Calculated properties

Formula & Space group & Case & Functional & Remark & Result \\
\hline
an interstitial O2 molecule in amorphous In-Ga-Zn oxide (In:Ga:Zn = 2:3:1) & - & Fermi level at the conduction band minimum, against O2 gas & HSE06 (relaxed in HSE06) & a learned potential made the glass; not checked against measurements, and a related check on crystals missed; without dispersion & standard deviation among sites neighboring voids of the formation energy of the defect with charge 0 0.40 eV; standard deviation among sites neighboring voids of the formation energy of the defect with charge -1 0.35 eV; standard deviation among sites neighboring voids of the formation energy of the defect with charge -2 0.28 eV \\
gaseous GeMeCl & - & name: chloro(methyl)germanium & B2GP-PLYP-D3(BJ)//ωB97X-D3(BJ) & not checked against measurements & VIE 9.09 eV; adiabatic IE 8.74 eV; EA (vertical) 0.79 eV; adiabatic electron affinity (EA_a) 0.98 eV; anion vertical detachment energy 1.12 eV \\
alpha-quartz O₂Si & #154 & defect pair of a Mg atom occupying a Si lattice site and F in an interstitial position, charge -2, spin 1/2, about C1 symmetry, nucleus: O with 2 Si at 1.59 to 1.69 Å, 2.34 Å from the atom with the most spin & HSE06 & - & ¹⁷O Fermi contact term -11.6 MHz; ¹⁷O anisotropic hfi parameter (A∥ − a)/2 -9.81 MHz; nuclear quadrupole coupling constant of ¹⁷O -4.69 MHz; asymmetry of the EFG tensor 0.27; Voronoi spin population of the atom 0.050 electrons; s-orbital spin population in the atom's PAW sphere 0.002 electrons \\
a-Al₂O₃ (7.2 OH/nm²) & - & reaction O-H* + Mo(NtBu)2(NMe2)2 → O-Mo(NtBu)2(NMe2)* + HNMe2 (Mo(NtBu)2(NMe2)2 = bis(tert-butylimido)bis(dimethylamido)molybdenum) at a full inhibitor layer of acetylacetone (enol) (bound by Hacac + OH* → C5H7O2* + H2O; 3.6 per nm²), 1.11 nm² of surface per supercell & optB88-vdW//r2SCAN+rVV10 & not checked against measurements; a surface atom is drawn up, over an unknown barrier; an unconfirmed saddle; crowded by its periodic images; one patch of a glass that a learned potential made; the slab has a lower form & energy barrier with respect to the adsorbed state 1.54 eV \\
bare Ru(0001) & - & reaction SiMe3(NEt2) → C7H18NSi* + H* (by C-H scission; SiMe3(NEt2) = (diethylamino)trimethylsilane), 1.01 nm² cell, gas at 10 Pa & transition-state theory on rev-vdW-DF2//r2SCAN+rVV10 & this method missed its lab check on sticking probabilities; assumes that the H is carried off & log10(net TOF / s⁻¹) at 150 °C, without competing reactions 4.3; log10(net TOF / s⁻¹) at 250 °C, without competing reactions 3.6; log10(net TOF / s⁻¹) at 350 °C, without competing reactions 2.6; log10(net TOF / s⁻¹) at 450 °C, without competing reactions 1.9 \\
SiMe3(NHSiMe3) adsorbed on hydroxylated anatase TiO2(001), with 4.7 terminal OH per nm² & - & coverage 0.78 per nm², intact & r2SCAN+rVV10 & not checked against measurements; the real surface's reconstruction is left out & adsorption energy, defined as E(adsorbate/surface) − E(surface) − E(free adsorbate) -1.00 eV \\
InGaZnO₄ (amorphous, low density, 4.75 g/cm³) & - & Ga atom (with a share of the trapped electrons; neighbours O at 1.87, 1.89 and 1.94 Å; nearest metal Ga at 2.42 Å; 3.14 Å from the defect) at interstitial H (charge -1; as a hydroxyl; nearest metals Ga at 2.4 Å, Zn at 2.6 Å, In at 2.6 Å, Ga at 3.0 Å and Ga at 3.1 Å) & r2SCAN & not checked against measurements; a learned potential made the glass; metals trap two of the electrons, and in HSE06 such forms are almost never as stable as charge +1; includes a lasting rearrangement of the glass; without the cell's charged background, about 0.2 eV higher per unit of positive charge; with the core hole its sign may differ & Ga 1s binding energy shift in the initial-state approximation, relative to the Ga mean in the pristine film -0.05 eV; change in the atom's initial-state Ga 1s binding energy on introducing the defect 0.27 eV \\
Ga/La co-substituted wurtzite AlN with cation-site fractions of 4.17% Ga and 4.17% La & - & single-domain, fully relaxed Al₄₄Ga₂La₂N₄₈ supercell, one special quasi-random structure & r2SCAN+rVV10 & not checked against measurements & piezoelectric coefficient e33 1.49 C/m²; piezoelectric coefficient e31 -0.57 C/m²; piezoelectric coefficient e15 -0.42 C/m²; effective e31 of a clamped film -1.02 C/m² \\
aluminum-doped tetragonal ZrO₂ (space group P42/nmc) with Al on 6.25% of its cation sites and compensating vacancies on 1.56% of its O sites & - & in-plane lattice fixed to the polar phase's (111) plane at +3% biaxial strain, most stable orientation of this phase, one Zr₃₀Al₂O₆₃ special quasirandom structure & r2SCAN & the same calculation in r2SCAN+rVV10 missed its lab check; the tetragonal cell is distorted, and is tetragonal only on average & energy relative to the monoclinic film 9.6 meV per formula unit \\
bare (110) face of RuAl & - & surface Al atom (bonded to 6 Ru and 3 Al, and to Co of the adsorbate; level with the adsorbate-free surface's top heavy atom) beside intact adsorbed CoCp(CO)2, adsorbate coverage of 1.00 per nm² & PBEsol ΔSCF on r2SCAN+rVV10 geometries & its lab check passed, but had no case like this; its calibration, in a metal, may not carry over & binding energy E_b of the aluminum 2p3/2 level with respect to the Fermi energy after calibration to one experimental line 71.89 eV \\
amorphous HfO2 & - & reaction Hf-O + HF → Hf-F + H-O of one molecule with one Hf-O bond, at one 2.01 Å bond picked as typical, with the attacked Hf bonded to 5 O, and the leaving O to 3 Hf at angles of 104° and 137° to the bond & r2SCAN+rVV10 & a learned potential made the glass; the molecule splits at another bond first; the attacked bond doesn't fully break & computed Γ-point band gap of the product supercell 4.38 eV \\
bare W(110) & - & reaction [S]* + Si2Cl6 → Cl* + [S]Si(SiCl3)Cl2* at a full inhibitor layer of butanethiol (bound by BuSH → C4H9* + S* + ½ H2; 2.7 per nm²), 1.48 nm² cell, gas at 10 Pa & transition-state theory on optB88-vdW//r2SCAN+rVV10 & not checked against measurements; an unconfirmed saddle; with estimated vibrations & log10 of the rate constant from the adsorbed state in s⁻¹ at 400 °C 6.1 \\
hydrogenated amorphous silicon carbon nitride (SiCN:H) with 39 at.% H (model composition Si₃₆N₂₂C₂₈H₅₄) & - & reaction Si-C + H2 → Si-H + H-C of one molecule with one Si-C bond, for one 1.89 Å Si–C linkage singled out for a low-lying reaction product, its attacked Si joined to 1 H, 1 N and 2 C and its outgoing C to 1 H and 3 Si at 90°, 110° and 146° to the linkage & transition-state theory on r2SCAN+rVV10 & not checked against measurements; the glass is a bond-switching model; no tunnelling or back reaction & log10 prefactor (s⁻¹, incl. ZPE term, 25 °C) 9.0; decadic logarithm of the rate coefficient in s⁻¹ for a molecule in the site neighbouring the bond at 400 °C -8.5; log10 of the rate in s⁻¹, normalized per bond, at the equilibrium gas loading for 1 bar and 400 °C -10.4; log10 prefactor (s⁻¹, incl. ZPE term, 400 °C) 8.8; decadic logarithm of the rate coefficient in s⁻¹ for a molecule in the site neighbouring the bond at 900 °C -1.3; log10 of the rate in s⁻¹, normalized per bond, at the equilibrium gas loading for 1 bar and 900 °C -3.1 \\
zincblende Al₀.₆₇Sc₀.₃₃N with 33.3% Ga cation substitution & - & zero stress, one Sc₁₆Al₁₆Ga₁₆N₄₈ special quasirandom structure (SQS) & PBEsol & not checked against measurements & total energy difference with respect to the wurtzite phase 72.3 meV per formula unit \\
aqueous cleavage of the Si-O bond of Si(CH3)3-OSi(OH)3 (a cluster model of a silylated oxide or low-k film) by HF2⁻ with NH4⁺ & - & 3 more waters included explicitly, 1 mol dm⁻³ etchant with its components already associated, proceeds directly with no adduct & r2SCAN-D4/SMD//B3LYP-D4 & this method missed its lab check; the change with temperature is unreliable & log10 k (Eyring, per bond, k in s⁻¹, 80 °C, 1 M preassociated etchant) 0.0 \\
a-In–Ga–Zn–O with cation ratio In:Ga:Zn = 1:3:2 & - & O atom (bonded to 2 Ga and 1 Zn; 3.15 Å from the defect) at an O vacancy holding one H (charge +1; as H on metal; the missing O was bonded to 3 Ga; nearest metals Ga at 1.7 Å, Ga at 2.0 Å, Ga at 2.2 Å, Ga at 3.5 Å and Ga at 3.5 Å) & r2SCAN & such values missed their lab check; a learned potential made the glass & ¹⁷O NMR quadrupolar coupling parameter C_Q 5.53 MHz; asymmetry η_Q of the quadrupole coupling tensor 0.30 \\
an O vacancy near the interface of amorphous ZrO2 on amorphous Al2O3 & - & 2.0 Å into the amorphous Al2O3 from interface 2, at a site bonded to 3 Al + 1 Zr & r2SCAN & one site in one model; a metastable level in HSE06; includes a wider rearrangement of the stack; not converged with the cell's size; a lower structure may be missing; the same calculation in HSE06 missed its lab check & (+2/+1) charge transition level above the VBM of amorphous ZrO₂ 3.81 eV \\
reaction of OH⁻ with Ge(GeH₃)₂F-H (a germanium cluster model) in water that breaks the Ge–H bond & - & with 3 extra explicit water molecules and 1 M etchant, via an associative route & ωB97M-V/SMD//B3LYP-D4 & this method missed its lab check; no saddle was found, so a constrained structure stands in for it & relative free energy of TS2 at 25 °C (Ge-H cleavage, separated reactants taken as zero) 93.5 kJ mol⁻¹ \\
O-covered Mo(110) (0.50 ML, threefold sites, 2×1) & - & Si atom (bonded to 4 H) of intact adsorbed SiH4, adsorbate coverage of 0.89 per nm² & RPBE ΔSCF on r2SCAN+rVV10 geometries & not checked against measurements; at best metastable, as a reacted form is lower & silicon 2p3/2 core-electron binding energy shift (ΔCEBE) from Si bonded to 4 H in gaseous SiH₄, after addition of the work function of the surface without adsorbate -1.75 eV \\
the gas-phase dissociative ionization e⁻ + ZnEt(nBu) → Zn(nBu) + C2H5⁺ + 2 e⁻ & - & - & r2SCAN-D4//ωB97X-D3(BJ) & not checked against measurements & thermochemical reaction threshold ΔE(0 K) 10.89 eV \\
gas-phase dissociative ionization e⁻ + BMe(OEt) → B(OEt) + CH3⁺ + 2 e⁻ & - & - & CCSD(T)//ωB97X-D3(BJ) & not checked against measurements & thermochemical reaction threshold ΔE(0 K) 12.09 eV \\
reaction AlFBr₂(g) + e⁻ → AlFBr⁺(g) + Br⁻(g) + e⁻ & - & - & PBE0-D3(BJ)//ωB97X-D3(BJ) & not checked against measurements & thermochemical reaction threshold ΔE(0 K) 9.01 eV \\
Ge₂LaRu₂ & #139 & r²SCAN geometry & r2SCAN & - & ρλ along the a axis at constant λ 26.7 ×10⁻¹⁶ Ω m²; c-axis ρ₀λ figure of merit in the constant-mean-free-path approximation 10.6 ×10⁻¹⁶ Ω m²; ρλ product (constant mean free path, from the direction-averaged conductivity) 17.7 ×10⁻¹⁶ Ω m² \\
layered hexagonal (held flat) AlN with Be on 16.7% of the cation sites and Hf on 16.7% of the cation sites & - & stress-free, one quasi-random Al32Be8Hf8N48 cell & HSE06 on r2SCAN+rVV10 geometries & not checked against measurements & valence band offset relative to the wurtzite phase (anion-aligned) 1.18 eV; LUMO level relative to the wurtzite phase's LUMO, aligned at the anions -0.61 eV \\
gas-phase ligand exchange Ir(acac)(CO)2 + Si2H6 → IrH(CO)2 + CH3C(O)CHC(CH3)OSiH2SiH3 & - & acac: acetylacetonate & transition-state theory with Eckart tunneling on ωB97M-V//ωB97X-D3(BJ) & not checked against measurements & log10 of the high-pressure-limit rate constant (cm³ molecule⁻¹ s⁻¹) at 100 °C -28.1; log10 of the high-pressure-limit rate constant (cm³ molecule⁻¹ s⁻¹) at 200 °C -24.9; log10 of the high-pressure-limit rate constant (cm³ molecule⁻¹ s⁻¹) at 300 °C -23.1; log10 of the high-pressure-limit rate constant (cm³ molecule⁻¹ s⁻¹) at 400 °C -21.8 \\
the transition state of the gas-phase reaction Ru(C2H5)Cp(CO) + Si(OH)(OSiH3)3 → RuH(OSi(OSiH3)3)(C2H5)Cp(CO) & - & singlet path; second reactant: a molecular model of a lone silanol; surface modeled: silica & ωB97X-D3(BJ) & - & modulus of the imaginary frequency ω‡ 1150 cm-1; total Hirshfeld charge of the reactant 1 fragment 0.28 e \\
cyclo[CH2CH2CH2CHCH] adsorbed on Ni/Si-terminated NiSi(010) (axes b < a < c) & - & - & rev-vdW-DF2 & - & zero-point energy change on adsorption (ΔZPE) 0.03 eV; net adsorbate charge (Bader partitioning of the electron density) -1.19 e; work function change upon adsorption at one adsorbate per 1.16 nm² -0.51 eV; maximum harmonic vibrational wavenumber of the adsorbate 2996 cm-1 \\
amorphous Si₂N₂O (1.7 NH₂/nm², 3.4 OH/nm², 3.4 NH/nm²) & - & tetrakis(ethylmethylamido)hafnium adsorbed, 1.18 nm² of surface per supercell & transition-state theory on rev-vdW-DF2//r2SCAN+rVV10 & not checked against measurements; crowded by its periodic images; one patch of a glass that a learned potential made; the slab has a lower form & Arrhenius parameter E_a of molecular desorption at 250 °C 1.03 eV; log10(k_des/s⁻¹) for molecular desorption at 150 °C 10.1; log10(k_des/s⁻¹) for molecular desorption at 250 °C 12.4 \\
gas-phase reaction Si(CH3)3(NHSi(CH3)3) + SiH(OSiH3)3 → Si(CH3)3(Si(OSiH3)3) + Si(CH3)3(NH2) & - & second reactant: a molecular model of a hydride; surface modeled: silica & r2SCAN-D4//ωB97X-D3(BJ) & not checked against measurements & ΔH_rxn at 298 K 80.5 kJ mol⁻¹ \\
Si₂W & #139 & C11b structure, uniaxial tension along [100], all other stress components relaxed & RPBE & not checked against measurements; in r2SCAN an instability sets in before the peak & engineering tensile strain at peak stress 13.8 % \\
unsupported 5-cation-layer Hf₀.₅Zr₀.₅O₂ (011) slab cleaved from the monoclinic P21/c phase & - & Hf/Zr/Hf/Zr plane sequence, bare faces & HSE06 on r2SCAN+rVV10 geometries & this method missed its lab check; the k-mesh can miss a band edge & ionisation energy from the bulk band edge (face with the higher vacuum level) 7.42 eV; IE from the bulk valence band edge (lower-E_vac face) 7.01 eV \\
Si(100)-(2×1), with one F on each dimer atom & - & etch step (*Si)CF3 + HF(g) → *SiF + CHF3(g) (HF breaking the last C-Si back bond; once the site has reacted with 2 F2; C in place of the reacting Si atom), 1.18 nm² cell & r2SCAN+rVV10 & - & vibrational zero-point correction to ΔE‡ with respect to the pre-reaction adsorption complex -0.11 eV; ZPE(TS) − ZPE(separated reactants) -0.05 eV; ZPE(adsorbed reactant state) − ZPE(separated reactants) 0.06 eV \\